First-principles data

According to LAK on r2SCAN geometries, an O atom (bonded to 2 In and 1 Zn; 3.16 Å from the defect) at an O vacancy (charge 0; the missing O was bonded to 2 In and 1 Ga; nearest metals In at 1.7 Å, In at 2.1 Å, Ga at 2.4 Å, Ga at 3.1 Å and Ga at 3.4 Å) in InGaZnO₄ quenched into the amorphous state at 270 K ps⁻¹ (remark: such values missed their lab check; a learned potential made the glass; the structure isn't a minimum in HSE06) has a ¹⁷O NMR quadrupolar coupling parameter C_Q of 5.08 MHz.

According to HSE06 on r2SCAN geometries, an O atom (bonded to 1 In and 2 Ga; 2.83 Å from the defect) at an O vacancy holding one H (charge +1; as H on metal; the missing O was bonded to 1 In and 2 Ga; nearest metals Ga at 1.7 Å, In at 2.0 Å, Ga at 2.8 Å, Ga at 2.9 Å and Ga at 3.3 Å) in amorphous InGaZnO_x (In/Ga/Zn molar ratio 2/3/1) (remark: such values missed their lab check; a learned potential made the glass) has a ¹⁷O NMR quadrupolar coupling parameter C_Q of -6.43 MHz.